Calculated properties

PET-OMat-S (machine-learned potential) run on Mn-Au-Al compound MnAu4Al2 [#139], neutral V_Al, relative to the pure elements, supercell of 28 atoms finished: E_form = 1.37 eV
HSE06 hybrid DFT run on Mg-Pd-In compound MgPd4In3 [#139], neutral Pd_Mg, relative to the pure elements, supercell of 32 atoms (remark: doubtful: it includes the strain energy of another functional's geometry) finished: E_form = 0.85 eV
HSE06 hybrid DFT run on In3Al5P8 [R3m], neutral P vacancy (site 3 of 8), 48-atom cell, from the pure elements (remark: doubtful: it includes the strain energy of another functional's geometry) finished: E_form = 2.96 eV
DFT (PBEsol) run on strontium calcium iridium silicide (SrCaIr2Si2) [#99], neutral V_Sr, relative to the pure elements, supercell of 24 atoms finished: E_form = 2.39 eV
HSE06 hybrid DFT run on ordered NbAs0.25P0.75 [#7], neutral V_As, relative to the pure elements, supercell of 32 atoms (remark: doubtful: it includes the strain energy of another functional's geometry) finished: E_form = 4.22 eV
PET-MAD-S 1.6 (machine-learned potential) run on barium gold gallium silicide (BaAu2GaSi) [#129], neutral V_Si, relative to the pure elements, supercell of 30 atoms finished: E_form = 0.56 eV
DFT-LDA run on Rh-Ni-Al compound Rh2Ni5Al7 [#10], neutral Rh_Al (site 4 of 4), relative to the pure elements, supercell of 28 atoms (remark: doubtful: it includes the strain energy of another functional's geometry) finished: E_form = 2.12 eV
DFT (PBEsol) run on calcium magnesium selenide (CaMg5Se6) [#12], neutral Ca_Mg (site 2 of 3), relative to the pure elements, supercell of 36 atoms finished: E_form = -1.45 eV
HSE06 hybrid DFT run on KBa2O6I [R-3], neutral O vacancy, 30-atom cell, from the pure elements (remark: doubtful: it includes the strain energy of another functional's geometry) finished: E_form = 2.66 eV
GAM run on Ba2CdTeO6 [#148], neutral V_O, relative to the pure elements, supercell of 30 atoms (remark: doubtful: it includes the strain energy of another functional's geometry) finished: E_form = 2.88 eV
HSE06 hybrid DFT run on strontium ruthenium platinum germanide (Sr2RuPt3Ge4) [#115], neutral V_Pt (5-fold site), relative to the pure elements, supercell of 30 atoms (remark: doubtful: it includes the strain energy of another functional's geometry) finished: E_form = 2.18 eV
r2SCAN+rVV10 run on Zr-Ni-Al compound Zr2NiAl8 [#123], neutral Zr_i, relative to the pure elements, supercell of 44 atoms finished: E_form = -0.11 eV